First-principles data

Task: estimate the r2SCAN+rVV10 result for Ag2Hg2GeO5 (I41/amd).
Answer: formation energy -0.64 eV/atom

Q: What does r2SCAN+rVV10 give for BiGeS4 (P-1, no. 2)?
A: The formation energy is -0.35 eV/atom.

Q: What does r2SCAN+D4 give for tetradymite-type Sb2Te2Se (R-3m, no. 166)?
A: The formation energy is -0.19 eV/atom.

Task: estimate the DFT (r2SCAN) result for VPd5 (P4/nmm, no. 129).
Answer: formation energy -0.21 eV/atom

Task: estimate the r2SCAN+U result for CaFeRuO4 (Pnma).
Answer: formation energy -1.92 eV/atom

Q: What does DFT (r2SCAN) give for YFeO3 (R3m)?
A: The formation energy is -2.74 eV/atom.

Task: estimate the r2SCAN+U+rVV10 result for CoSnO4 (P-1, no. 2).
Answer: formation energy -1.38 eV/atom

Task: estimate the r2SCAN+U result for Co8(AsPO7)(P2O7)3 (P1, no. 1).
Answer: formation energy -2.04 eV/atom

Task: estimate the DFT (r2SCAN) result for Hf4Ta5W10 (R3m, no. 160).
Answer: formation energy -0.09 eV/atom

Q: What does DFT (PBEsol) give for Dy2MgS4 (Cmc2_1, no. 36)?
A: The formation energy is -1.93 eV/atom.

Task: estimate the DFT (LDA) result for VPdAs (P-62m, no. 189).
Answer: formation energy -0.32 eV/atom

Q: What does r2SCAN+U give for ZrTiVO6 (P2_1/c, no. 14)?
A: The formation energy is -3.19 eV/atom.

Task: estimate the DFT (r2SCAN) result for Ba3P4 (Fdd2).
Answer: formation energy -1.17 eV/atom

Task: estimate the r2SCAN+U result for trivanadium pentoxide (Cmcm, no. 63).
Answer: formation energy -2.51 eV/atom
When V3O5 (P2/c) is measured, the formation enthalpy is -1933 kJ/mol (298 K).

Task: estimate the DFT (r2SCAN) result for L12 FeNi3 (Pm-3m).
Answer: formation energy -0.13 eV/atom

Task: estimate the r2SCAN+rVV10 result for Zn3Sb2P4 (R-3m).
Answer: formation energy -0.02 eV/atom